Simulation summary

Compound & Case & Theory & Remark & Energy of the heaped or upright form less the flat-lying form [eV] \\
\hline
a 4-atom Ti cluster on bare TiN(100) & unreacted with the surface & r2SCAN+rVV10 & this method missed its lab check & 2.30 \\
a 6-atom W cluster on bare α-Al2O3(0001) & unreacted with the surface & HSE06+D3(BJ)//r2SCAN+rVV10 & the same calculation in r2SCAN+rVV10 missed its lab check; the flat form isn't level & -0.11 \\
Co 5-mer on monolayer hexagonal BN & prior to any reaction with the substrate & r2SCAN+rVV10 & this method missed its lab check; the flat form may be barely stable, or a saddle; the flat form isn't level & -0.82 \\
2 Mo atoms clustered on an α-cristobalite SiO$_{2}$(101) surface having 4.9 single surface hydroxyls (one OH per Si) per nm² & prior to any reaction with the substrate & r2SCAN+rVV10 & this method missed its lab check; may include a change of the surface itself; rests on an intact structure that is metastable against reacting with the surface & -0.20 \\
4-atom Sn cluster on the Ru(0001) surface & prior to any reaction with the substrate & r2SCAN+rVV10 & this method missed its lab check; the program warned about an electronic state & 1.47 \\
4-atom molybdenum nucleus on the surface of monolayer MoS$_{2}$ & prior to any reaction with the substrate & GGA-PBEsol & the same calculation in r2SCAN+rVV10 missed its lab check; rests on an intact structure that is metastable against reacting with the surface; the flat form isn't level & -0.76 \\
2-atom W cluster on θ-TaN(0001) with a full layer of NH in the sites of the next N & prior to any reaction with the substrate & GGA-PBEsol & the same calculation in r2SCAN+rVV10 missed its lab check; rests on an intact structure that is metastable against reacting with the surface; an idealized termination & 0.88 \\
a 4-atom Cu cluster on Si(100)-(2×1), with one OH and one H on each dimer, and every OH on the same side of the row & unreacted with the surface & rev-vdW-DF2 & the same calculation in r2SCAN+rVV10 missed its lab check; an atom lies within the surface; may include a change of the surface itself; rests on an intact structure that is metastable against reacting with the surface; the flat form isn't level & 0.09 \\
Ta_5 cluster on the clean TiC(100) surface & prior to any reaction with the substrate & RPBE & the same calculation in r2SCAN+rVV10 missed its lab check; rests on an intact structure that is metastable against reacting with the surface & 0.07 \\
5-atom Ag cluster on the Pt(111) surface & prior to any reaction with the substrate & GGA-PBEsol & the same calculation in r2SCAN+rVV10 missed its lab check & 0.67 \\
3-atom W cluster on β-Si$_{3}$N$_{4}$(10$\bar{1}$0) with 4.5 NH$_{2}$ and 4.5 NH per nm² & prior to any reaction with the substrate & r2SCAN+rVV10 & this method missed its lab check; may include a change of the surface itself; rests on an intact structure that is metastable against reacting with the surface; the flat form isn't level & -0.58 \\